{"compound": "tetragonal Sn5MgO6", "space_group": "P4mm", "system": "-0.8% biaxial strain in the (001) plane", "method": "r2SCAN+D3(BJ)", "hole mass (harmonic mean over directions) [m_e]": 1.252, "energy relative to the unstrained cell [meV/atom]": 1.518, "mean in-plane stress, positive in tension [GPa]": -1.597}
{"compound": "rock-salt GaN", "space_group": "Fm-3m", "system": "-3% biaxial strain in the (001) plane", "method": "DFT-PBE", "energy relative to the unstrained cell [meV/atom]": 20.07, "mean in-plane stress, positive in tension [GPa]": -11.67}
{"compound": "monoclinic ordered WSe0.25S1.75", "space_group": "Cm", "system": "-2.4% biaxial strain in the (100) plane", "method": "PBE+D3(BJ)", "hole mass (harmonic mean over directions) [m_e]": 0.779, "energy relative to the unstrained cell [meV/atom]": 20.16, "mean in-plane stress, positive in tension [GPa]": -7.723}
{"compound": "monoclinic ZrTiNb4N6", "space_group": "C2", "system": "+1.6% biaxial strain in the (001) plane", "method": "DFT (r2SCAN)", "volume [Å³ per atom]": 11.0}
{"compound": "GeSi4C5", "space_group": "P3m1", "method": "HSE06+D3(BJ)", "calculated band gap [eV]": 2.31}
{"compound": "SnBiInTe4", "system": "atomically thin sheet, +1.5% biaxial strain in its plane", "method": "DFT-PBEsol", "remark": "doubtful", "ionization potential [eV]": 4.90}
{"compound": "tetragonal SrCaRu2O6", "space_group": "I-42m", "method": "SevenNet-l3i5 (machine-learned potential)", "formation energy [eV per atom]": -1.76}
{"compound": "trigonal Cd2MgF6", "space_group": "P-3m1", "method": "DFT-PBEsol", "bulk modulus [GPa]": 107}
{"compound": "monoclinic HfSi5N8", "space_group": "Pm", "method": "HSE06@PBE", "calculated band gap [eV]": 4.25}
{"compound": "rhombohedral ordered AlAs0.5Sb0.5", "space_group": "R3m", "system": "+2% uniaxial strain along [11-20]", "method": "SevenNet-0 (machine-learned potential)", "remark": "without LO-TO splitting", "highest zone-center phonon frequency [cm⁻¹]": 311}
{"compound": "monoclinic ordered AlSe0.875S0.125", "space_group": "Pm", "method": "rev-vdW-DF2", "formation energy [eV per atom]": -0.77}
{"compound": "orthorhombic MoRu2IrO8", "space_group": "Imm2", "system": "at 10 GPa", "method": "DFT (r2SCAN)", "lattice constant a [Å]": 6.379, "lattice constant b [Å]": 6.499, "lattice constant c [Å]": 5.993, "density [g/cm³]": 8.264, "mean distance to the nearest neighbour [Å]": 1.926, "mean distance from the Mo site to its 6 nearest neighbours [Å]": 1.939}